First-principles data

Formula  Symmetry  Method  Result
NbPt2Zn  P4/mmm  r2SCAN  interband ε$_{2}$ at 0.5 eV 24; interband ε$_{2}$ at 0.75 eV 37; interband ε$_{2}$ at 1 eV 37; interband ε$_{2}$ at 1.25 eV 36; interband ε$_{2}$ at 1.5 eV 32; interband ε$_{2}$ at 2 eV 24
tetragonal Ba$_{2}$SrPd$_{4}$Sn$_{3}$  P$\bar{4}$m2  r2SCAN  interband ε$_{2}$ at 0.5 eV 74; interband ε$_{2}$ at 0.75 eV 36; interband ε$_{2}$ at 1 eV 25; interband ε$_{2}$ at 1.25 eV 20; interband ε$_{2}$ at 1.5 eV 17; interband ε$_{2}$ at 2 eV 8.8
YGe2  Cmmm  r2SCAN  interband ε$_{2}$ at 3 eV 12; interband ε$_{2}$ at 5 eV 10
Zr3Pd7Si4  C2/m  r2SCAN  interband ε$_{2}$ at 0.5 eV 63; interband ε$_{2}$ at 0.75 eV 53; interband ε$_{2}$ at 1 eV 40; interband ε$_{2}$ at 1.25 eV 29; interband ε$_{2}$ at 1.5 eV 25; interband ε$_{2}$ at 2 eV 21
orthorhombic K$_{2}$N$_{3}$  Fdd2  r2SCAN+rVV10  interband ε$_{2}$ at 3 eV 0.16; interband ε$_{2}$ at 5 eV 0.36
tetragonal Mg$_{2}$Pd$_{5}$GaSi$_{2}$  P4/mbm  r2SCAN  interband ε$_{2}$ at 0.5 eV 100; interband ε$_{2}$ at 0.75 eV 60; interband ε$_{2}$ at 1 eV 37; interband ε$_{2}$ at 1.25 eV 26; interband ε$_{2}$ at 1.5 eV 16; interband ε$_{2}$ at 2 eV 14
tetragonal Ti$_{2}$V$_{2}$Ru  I4/mmm  r2SCAN  interband ε$_{2}$ at 3 eV 20; interband ε$_{2}$ at 5 eV 10
orthorhombic Y$_{2}$RuZn$_{2}$  Immm  r2SCAN  interband ε$_{2}$ at 3 eV 16; interband ε$_{2}$ at 5 eV 6.3
tetragonal TiRhPd$_{2}$  P4/mmm  r2SCAN  interband ε$_{2}$ at 0.5 eV 20; interband ε$_{2}$ at 0.75 eV 25; interband ε$_{2}$ at 1 eV 28; interband ε$_{2}$ at 1.25 eV 34; interband ε$_{2}$ at 1.5 eV 54; interband ε$_{2}$ at 2 eV 49
rhombohedral AuRhTe$_{2}$  R$\bar{3}$m  r2SCAN+rVV10  interband ε$_{2}$ at 3 eV 11; interband ε$_{2}$ at 5 eV 9.1
monoclinic Sb$_{3}$Te$_{2}$S$_{2}$  C2/m  r2SCAN+rVV10  interband ε$_{2}$ at 3 eV 18; interband ε$_{2}$ at 5 eV 4.3
hexagonal CaAgSn  P$\bar{6}$m2  r2SCAN  interband ε$_{2}$ at 3 eV 8.5; interband ε$_{2}$ at 5 eV 5.9
tetragonal Ni$_{5}$ZnGa$_{2}$  I4/mmm  r2SCAN  interband ε$_{2}$ at 3 eV 7.6; interband ε$_{2}$ at 5 eV 11
tetragonal RuRhSn$_{4}$  I4/mcm  r2SCAN  interband ε$_{2}$ at 3 eV 15; interband ε$_{2}$ at 5 eV 15
orthorhombic Sr$_{4}$CuAu$_{3}$  Pmm2  r2SCAN  interband ε$_{2}$ at 3 eV 5.4; interband ε$_{2}$ at 5 eV 3.9
orthorhombic CaMg$_{6}$Ga  Amm2  r2SCAN  interband ε$_{2}$ at 3 eV 4.7; interband ε$_{2}$ at 5 eV 1.7
tetragonal ZrCr$_{2}$  I4$_{1}$/amd  r2SCAN  interband ε$_{2}$ at 0.5 eV 56; interband ε$_{2}$ at 0.75 eV 59; interband ε$_{2}$ at 1 eV 44; interband ε$_{2}$ at 1.25 eV 31; interband ε$_{2}$ at 1.5 eV 27; interband ε$_{2}$ at 2 eV 25
trigonal Mg$_{3}$Cu$_{8}$In  P3m1  r2SCAN  interband ε$_{2}$ at 0.5 eV 164; interband ε$_{2}$ at 0.75 eV 85; interband ε$_{2}$ at 1 eV 51; interband ε$_{2}$ at 1.25 eV 22; interband ε$_{2}$ at 1.5 eV 12; interband ε$_{2}$ at 2 eV 12
cubic Li$_{4}$Cu$_{3}$AcF$_{12}$  Im$\bar{3}$  r2SCAN+U  interband ε$_{2}$ at 3 eV 0.02; interband ε$_{2}$ at 5 eV 0.70
tetragonal TaPd$_{9}$Al$_{2}$  P4/mmm  r2SCAN  interband ε$_{2}$ at 3 eV 15; interband ε$_{2}$ at 5 eV 6.3
Ca3Pd4Ga4  I-43m  r2SCAN  interband ε$_{2}$ at 3 eV 7.6; interband ε$_{2}$ at 5 eV 5.1
BaIn2Sn3  C2/m  r2SCAN  interband ε$_{2}$ at 0.5 eV 89; interband ε$_{2}$ at 0.75 eV 72; interband ε$_{2}$ at 1 eV 61; interband ε$_{2}$ at 1.25 eV 54; interband ε$_{2}$ at 1.5 eV 42; interband ε$_{2}$ at 2 eV 27
rhombohedral Pt$_{2}$Te$_{3}$  R$\bar{3}$m  r2SCAN+rVV10  interband ε$_{2}$ at 3 eV 12; interband ε$_{2}$ at 5 eV 7.6
monoclinic TiRhCu  C2/c  r2SCAN  interband ε$_{2}$ at 0.5 eV 31; interband ε$_{2}$ at 0.75 eV 35; interband ε$_{2}$ at 1 eV 32; interband ε$_{2}$ at 1.25 eV 24; interband ε$_{2}$ at 1.5 eV 24; interband ε$_{2}$ at 2 eV 29
tetragonal BaIr$_{4}$Sn$_{6}$  I$\bar{4}$2m  r2SCAN  interband ε$_{2}$ at 3 eV 20; interband ε$_{2}$ at 5 eV 10
tetragonal ScPt$_{9}$Ga$_{2}$  P4/mmm  r2SCAN  interband ε$_{2}$ at 0.5 eV 22; interband ε$_{2}$ at 0.75 eV 39; interband ε$_{2}$ at 1 eV 39; interband ε$_{2}$ at 1.25 eV 27; interband ε$_{2}$ at 1.5 eV 24; interband ε$_{2}$ at 2 eV 27
Ba2IrGa3  P63/mmc  r2SCAN  interband ε$_{2}$ at 0.5 eV 42; interband ε$_{2}$ at 0.75 eV 31; interband ε$_{2}$ at 1 eV 26; interband ε$_{2}$ at 1.25 eV 25; interband ε$_{2}$ at 1.5 eV 19; interband ε$_{2}$ at 2 eV 14
Ca3Ni  Cmcm  r2SCAN+rVV10  interband ε$_{2}$ at 0.5 eV 77; interband ε$_{2}$ at 0.75 eV 51; interband ε$_{2}$ at 1 eV 28; interband ε$_{2}$ at 1.25 eV 18; interband ε$_{2}$ at 1.5 eV 15; interband ε$_{2}$ at 2 eV 11
PdAgAu  C2/m  r2SCAN  interband ε$_{2}$ at 3 eV 9.5; interband ε$_{2}$ at 5 eV 4.6
orthorhombic ZrPtZn$_{2}$  Cmcm  r2SCAN  interband ε$_{2}$ at 0.5 eV 82; interband ε$_{2}$ at 0.75 eV 49; interband ε$_{2}$ at 1 eV 36; interband ε$_{2}$ at 1.25 eV 28; interband ε$_{2}$ at 1.5 eV 23; interband ε$_{2}$ at 2 eV 18
trigonal MgHfRh2Ga2  #164  r2SCAN  interband ε$_{2}$ at 3 eV 12; interband ε$_{2}$ at 5 eV 7.3
tetragonal La$_{2}$Ni$_{3}$AlGe$_{4}$  P$\bar{4}$m2  r2SCAN  interband ε$_{2}$ at 0.5 eV 43; interband ε$_{2}$ at 0.75 eV 27; interband ε$_{2}$ at 1 eV 22; interband ε$_{2}$ at 1.25 eV 18; interband ε$_{2}$ at 1.5 eV 16; interband ε$_{2}$ at 2 eV 15